h-BN, complex formed by a boron-on-nitrogen antisite and a carbon atom occupying a nitrogen lattice site, at the measured lattice, charge 0, spin 1/2, about C1 symmetry, nucleus: B with 2 N at 1.42 Å and 1 B at 1.60 Å, 1.6 Å from the atom with the most spin by r2SCAN on HSE06 geometries => C_Q(¹¹B) 4.35 MHz, Voronoi spin population of the atom 0.056 electrons
wurtzite GaN, complex formed by a boron atom occupying a gallium lattice site and an iron atom occupying a gallium lattice site, charge 0, spin 5/2, about C1 symmetry, nucleus: B with 4 N at 1.65 to 1.68 Å, part of the defect, 3.12 Å from the atom with the most spin by r2SCAN on HSE06 geometries => C_Q(¹¹B) 0.14 MHz, Voronoi spin population of the atom 0.010 electrons